{"formula": "monoclinic ordered PbS0.5Se0.5", "sg": "Cm", "case": "neutral vacancy on the S sublattice (VS) (site 2 of 3), 36-atom supercell, referenced to the pure elements", "xc": "r2SCAN+SOC", "remark": "doubtful: it includes the strain energy of another functional's geometry", "defect formation energy [eV]": 2.14}
{"formula": "monoclinic Li3H3N2", "sg": "Pm", "case": "neutral vacancy on the H sublattice (VH) (site 1 of 2), 32-atom supercell, referenced to the pure elements", "xc": "DFT-LDA", "remark": "doubtful: it includes the strain energy of another functional's geometry", "defect formation energy [eV]": 2.67}
{"formula": "monoclinic CuTi2O5", "sg": "C2/c", "case": "neutral vacancy on the O sublattice (VO) (3-fold site), 32-atom supercell, referenced to the pure elements", "xc": "r²SCAN", "defect formation energy [eV]": 3.71}
{"formula": "triclinic CsMnTe2", "sg": "P-1", "case": "neutral vacancy on the Te sublattice (VTe) (8-fold site), 32-atom supercell, referenced to the pure elements", "xc": "N12", "remark": "doubtful: it includes the strain energy of another functional's geometry", "defect formation energy [eV]": 1.02}